bare Ru(0001) versus methylated amorphous SiO2 (a model of SiOCH), with 2.8 Si-CH3 and 1.4 OH per nm², initial uptake of bis(ethylcyclopentadienyl)ruthenium after the inhibitor diethyl sulfide (100 Pa; a layer with a one-molecule gap in each cell wherever it stays), at 10 Pa precursor / transition-state theory on r2SCAN+rVV10 (no better than guessing on published processes) (remark: this method missed its lab check on sticking probabilities; first steps on ideal surfaces, not a film's selectivity; one patch of a glass that a learned potential made; the slab may have a lower form; this approach missed its lab check on selectivity; uptake on Ru(0001) is rough; uptake on SiOCH may be too high) / base-10 logarithm of the uptake rate on Ru(0001) relative to SiOCH at 250 °C: 18.5 / base-10 logarithm of the uptake rate on Ru(0001) relative to SiOCH at 350 °C: 15.1